DFT results

According to r2SCAN+rVV10, planar-constrained hexagonal h-AlN with 8.33% of the cations replaced by Zn and 8.33% by Ti (clamped to the wurtzite phase's (0001) plane at +2% biaxial strain, one quasi-random Al40Zn4Ti4N48 cell) (remark: not checked against measurements) has an a-axis lattice parameter of 3.200 Å and a lattice parameter c of 4.357 Å.
At the r2SCAN+rVV10 level, Pb-alloyed RP Sr5Ti4O13 (2 Sr → Pb per 2 f.u.) (lowest arrangement found, stress-free, space group P-1, the ideal Ruddlesden-Popper cell's axes a ≤ b) (remark: not checked against measurements) shows a cell length a of 3.888 Å, a b lattice parameter of 3.914 Å, a c of 36.072 Å, a V/f.u. of 274.43 Å3, a mean bridging-anion bond angle between neighbouring octahedra of 172.8 degrees and a max(abs(α − 90°), abs(β − 90°), abs(γ − 90°)) of 1.3 degrees.